Computed values

tetragonal Co2Si2Y [#139], at 5 GPa; AM05; electronic density of states near the Fermi level (within about 0.2 eV) 0.550 states/eV per atom
monoclinic AuCuIn3 [#10], keeping the PdAuIn3 lattice; r²SCAN; electronic density of states near the Fermi level (within about 0.2 eV) 0.404 states/eV per atom
hexagonal CNb2Pb [#194]; AM05; electronic density of states near the Fermi level (within about 0.2 eV) 0.466 states/eV per atom
FeCo2Ga [Fm-3m], +1.6% biaxial strain in the (001) plane, other dimensions held; mBEEF; electronic density of states near the Fermi level (within about 0.2 eV) 0.471 states/eV per atom; mean carrier speed at the Fermi energy 4.115 10⁵ m/s; spin polarization P close to the Fermi level -15.23 %; largest atomic spin magnetic moment 2.888 Bohr magnetons; strain energy per atom 8.100 meV per atom; direction-averaged in-plane stress σip (positive for tension) 6.529 GPa